Calculated properties

An O atom (of a hydroxyl; neighbours Ga at 1.86 Å (which has 5 O), Ga at 1.95 Å (5 O); H at 0.970 Å; 0.97 Å from the defect) at interstitial H (charge +1; as a hydroxyl; nearest metals Ga at 2.3 Å, Ga at 2.3 Å, Ga at 2.8 Å, Ga at 2.8 Å and Ga at 3.2 Å) in amorphous Ga2O3 was studied in r2SCAN (remark: such values missed their lab check; a learned potential made the glass; the sign means little, as η is near 1), where its ¹⁷O quadrupolar coupling constant C_Q equals 6.76 MHz and its EFG asymmetry parameter η equals 0.85.
An O atom (bonded to 3 In; 3.23 Å from the defect) at an O vacancy (charge 0; the missing O was bonded to 4 In; nearest metals In at 1.6 Å, In at 1.8 Å, In at 2.4 Å, In at 2.5 Å and In at 3.7 Å) in amorphous In2O3 was studied in HSE06 on r2SCAN geometries (remark: such values missed their lab check; a learned potential made the glass), where its ¹⁷O quadrupolar coupling constant C_Q equals 5.79 MHz.
Within r2SCAN, an O atom (bonded to 2 In and 1 Ga; 3.19 Å from the defect) at an O vacancy (charge 0; the missing O was bonded to 1 In and 2 Ga; nearest metals Ga at 1.6 Å, In at 1.6 Å, Ga at 2.7 Å, Ga at 3.0 Å and In at 3.2 Å) in amorphous indium gallium oxide with an atomic In:Ga ratio of 1:1 (remark: such values missed their lab check; a learned potential made the glass; the sign means little, as η is near 1) is found to have a ¹⁷O quadrupolar coupling constant C_Q of 4.23 MHz and an EFG asymmetry parameter η of 0.98.
An O atom (bonded to 1 In, 1 Ga and 2 Zn at 1.91 to 2.43 Å) in amorphous In-Ga-Zn oxide (In:Ga:Zn = 1:1:2) (defect-free, quenched sample 3) was studied in r2SCAN (remark: such values missed their lab check; a learned potential made the glass), where its ¹⁷O quadrupolar coupling constant C_Q equals 3.58 MHz and its EFG asymmetry parameter η equals 0.21.
An O atom (bonded to 2 In and 1 Zn at 1.94 to 2.08 Å) in a-InGaZnO4 obtained at a quenching rate of 3 K ps⁻¹ (defect-free quenched configuration #2) was studied in r2SCAN (remark: such values missed their lab check; a learned potential made the glass), where its ¹⁷O quadrupolar coupling constant C_Q equals 5.05 MHz and its EFG asymmetry parameter η equals 0.59.
An O atom (bonded to 1 In and 2 Ga; 3.58 Å from the defect) at interstitial H (charge +1; as a hydroxyl; nearest metals Ga at 2.4 Å, Ga at 2.5 Å, Ga at 2.8 Å, Ga at 2.8 Å and In at 3.2 Å) in In-Ga-Zn oxide (amorphous, 2:3:1 metal atomic ratio) was studied in HSE06 on r2SCAN geometries (remark: such values missed their lab check; a learned potential made the glass), where its ¹⁷O quadrupolar coupling constant C_Q equals 6.55 MHz.
Within HSE06 on r2SCAN geometries, an O atom (bonded to 4 In at 2.12 to 2.22 Å) in amorphous indium gallium oxide with an atomic In:Ga ratio of 3:1 (defect-free quenched configuration #3) (remark: such values missed their lab check; a learned potential made the glass; the sign means little, as η is near 1) is found to have a ¹⁷O quadrupolar coupling constant C_Q of 2.56 MHz.
Within LAK on r2SCAN geometries, an O atom (bonded to 3 Ga; 3.86 Å from the defect) at interstitial H (charge +1; as a hydroxyl; nearest metals Ga at 2.5 Å, Zn at 2.5 Å, In at 3.0 Å, Ga at 3.4 Å and In at 3.4 Å) in In-Ga-Zn oxide (amorphous, 1:4:1 metal atomic ratio) (remark: such values missed their lab check; a learned potential made the glass) is found to have a ¹⁷O quadrupolar coupling constant C_Q of 4.63 MHz.
Within HSE06 on r2SCAN geometries, an O atom (bonded to 1 Ga and 2 Zn; to 1 Ga and 3 Zn without the defect; 3.33 Å from the defect) at an O vacancy (charge +2; the missing O was bonded to 1 In, 2 Ga and 1 Zn; nearest metals In at 2.2 Å, Ga at 2.2 Å, Ga at 2.4 Å, Zn at 3.1 Å and Ga at 3.2 Å) in In-Ga-Zn oxide (amorphous, 4:2:3 metal atomic ratio) (remark: such values missed their lab check; a learned potential made the glass; the structure isn't a minimum in HSE06) is found to have a ¹⁷O quadrupolar coupling constant C_Q of 4.18 MHz.
An O atom (bonded to 2 In and 2 Zn at 2.02 to 2.19 Å) in In-Ga-Zn oxide (amorphous, 2:2:1 metal atomic ratio) (defect-free quenched configuration #8) was studied in LAK on r2SCAN geometries (remark: such values missed their lab check; a learned potential made the glass), where its ¹⁷O quadrupolar coupling constant C_Q equals 1.17 MHz.
Within HSE06 on r2SCAN geometries, an O atom (bonded to 4 In; 1.65 Å from the defect) at an O vacancy (charge +2; the missing O was bonded to 4 In; nearest metals In at 2.0 Å, In at 2.1 Å, In at 2.3 Å, In at 2.6 Å and In at 3.4 Å) in amorphous indium zinc oxide with an atomic In:Zn ratio of 2:1 (remark: such values missed their lab check; a learned potential made the glass) is found to have a ¹⁷O quadrupolar coupling constant C_Q of 2.61 MHz.
Within LAK on r2SCAN geometries, an O atom (bonded to 1 In, 1 Ga and 2 Zn; 3.05 Å from the defect) at an O vacancy holding one H (charge -1; as H on metal; the missing O was bonded to 1 In and 2 Zn; nearest metals Zn at 1.8 Å, In at 2.1 Å, Zn at 2.8 Å, Zn at 2.8 Å and Zn at 3.0 Å) in In-Ga-Zn oxide (amorphous, 1:3:6 metal atomic ratio) (remark: such values missed their lab check; a learned potential made the glass; it may ionize in a larger cell; metals trap two of the electrons, and in HSE06 such forms are almost never as stable as charge +1) is found to have a ¹⁷O quadrupolar coupling constant C_Q of -2.18 MHz.
Within r2SCAN with semicore states, an O atom (bonded to 2 In and 1 Ga at 1.83 to 2.20 Å) in amorphous In-Ga-Zn oxide (In:Ga:Zn = 1:3:2) (defect-free, quenched sample 7) (remark: such values missed their lab check; a learned potential made the glass) is found to have a ¹⁷O quadrupolar coupling constant C_Q of 4.64 MHz.
Within LAK on r2SCAN geometries, an O atom (bonded to 2 In and 1 Ga; 3.53 Å from the defect) at interstitial H (charge -1; as a hydroxyl; nearest metals Ga at 2.4 Å, Zn at 2.5 Å, In at 2.6 Å, Zn at 2.7 Å and Ga at 3.1 Å) in In-Ga-Zn oxide (amorphous, 2:1:1 metal atomic ratio) (remark: such values missed their lab check; a learned potential made the glass; metals trap two of the electrons, and in HSE06 such forms are almost never as stable as charge +1; includes a lasting rearrangement of the glass) is found to have a ¹⁷O quadrupolar coupling constant C_Q of 4.51 MHz.
An O atom (bonded to 4 In and 1 Zn; 2.66 Å from the defect) at an O vacancy holding one H (charge -1; as H on metal; the missing O was bonded to 2 In and 2 Zn; nearest metals Zn at 2.0 Å, In at 2.3 Å, In at 2.4 Å, Ga at 2.5 Å and Zn at 2.6 Å) in In-Ga-Zn oxide (amorphous, 3:1:1 metal atomic ratio) was studied in r2SCAN (remark: such values missed their lab check; a learned potential made the glass; it may ionize in a larger cell; metals trap two of the electrons, and in HSE06 such forms are almost never as stable as charge +1), where its ¹⁷O quadrupolar coupling constant C_Q equals -2.17 MHz and its EFG asymmetry parameter η equals 0.11.
Within r2SCAN, an O atom (bonded to 3 In and 1 Zn at 2.04 to 2.27 Å) in amorphous In-Ga-Zn oxide (In:Ga:Zn = 3:1:2) (defect-free, quenched sample 3) (remark: such values missed their lab check; a learned potential made the glass) is found to have a ¹⁷O quadrupolar coupling constant C_Q of 2.24 MHz and an EFG asymmetry parameter η of 0.77.
An O atom (bonded to 3 In; 2.97 Å from the defect) at an O vacancy holding one H (charge +1; as H on metal; the missing O was bonded to 4 In; nearest metals In at 2.2 Å, In at 2.2 Å, In at 2.5 Å, In at 3.1 Å and Zn at 3.4 Å) in In-Ga-Zn oxide (amorphous, 10:1:1 metal atomic ratio) was studied in r2SCAN (remark: such values missed their lab check; a learned potential made the glass), where its ¹⁷O quadrupolar coupling constant C_Q equals 4.81 MHz and its EFG asymmetry parameter η equals 0.39.
An O atom (bonded to 2 In and 2 Zn; 2.90 Å from the defect) at an O vacancy holding one H (charge -1; as H on metal; the missing O was bonded to 1 In and 3 Zn; nearest metals Zn at 1.9 Å, Zn at 2.0 Å, Zn at 2.1 Å, In at 2.1 Å and Zn at 3.0 Å) in amorphous indium zinc oxide with an atomic In:Zn ratio of 1:3 was studied in LAK on r2SCAN geometries (remark: such values missed their lab check; a learned potential made the glass; it may ionize in a larger cell; metals trap two of the electrons, and in HSE06 such forms are almost never as stable as charge +1), where its ¹⁷O quadrupolar coupling constant C_Q equals -2.46 MHz.
Within LAK on r2SCAN geometries, an O atom (bonded to 4 Zn; 3.03 Å from the defect) at interstitial H (charge -1; as H on metal; nearest metals Ga at 1.6 Å, Ga at 2.4 Å, Zn at 2.4 Å, Zn at 2.9 Å and In at 3.2 Å) in In-Ga-Zn oxide (amorphous, 5:1:6 metal atomic ratio) (remark: such values missed their lab check; a learned potential made the glass; usually not the lowest form at this charge) is found to have a ¹⁷O quadrupolar coupling constant C_Q of 4.36 MHz.
Within r2SCAN, an O atom (bonded to 2 In and 2 Zn; to 3 In and 2 Zn without the defect; 3.06 Å from the defect) at an O vacancy (charge 0; the missing O was bonded to 2 In, 1 Ga and 1 Zn; nearest metals Ga at 1.7 Å, Zn at 1.7 Å, In at 2.5 Å, In at 3.0 Å and Ga at 3.5 Å) in amorphous In-Ga-Zn oxide (In:Ga:Zn = 5:1:3) (remark: such values missed their lab check; a learned potential made the glass) is found to have a ¹⁷O quadrupolar coupling constant C_Q of 2.50 MHz and an EFG asymmetry parameter η of 0.70.